With PET-OMat-S+D3(BJ) (machine-learned potential), we obtain for orthorhombic As5Ga6Sb (Pmm2, No. 25) a K_0 of 63 GPa. Calculations on KSrSb (P63/mmc) with GGA-PBEsol yield a K_0 of 27 GPa. Calculations on trigonal LaO6PZr (P312, No. 149) with MACE-MPA-0 (machine-learned potential) yield a K_0 of 141 GPa. With HSE06 hybrid DFT, we obtain for monoclinic CoFeSi2Sn2 (C2, No. 5) a K_0 of 154 GPa. With PET-OMAD-S (machine-learned potential), we obtain for RhIn2 (Fm-3m) a K_0 of 101 GPa. With HSE06 hybrid DFT, we obtain for V5Ni (Cmmm) a K_0 of 210 GPa. With PET-OMAD-S (machine-learned potential), we obtain for HfLuB4 (Pmmm) a K_0 of 242 GPa. With HSE06 hybrid DFT, we obtain for tetragonal As2BaLu2 (I4/mmm, No. 139) a K_0 of 37 GPa.